single N-for-O substitution in a low-density model of amorphous InGaZnO₄ at 4.75 g/cm³, mean of the values at the individual sites; r2SCAN (remark: a learned potential made the glass; not checked against measurements, and a related check on crystals missed); reaction energy of filling the O vacancy (negative if favourable) (from ½N2, charge 0 when empty and -1 when filled, Fermi level at the conduction band minimum): 0.52 eV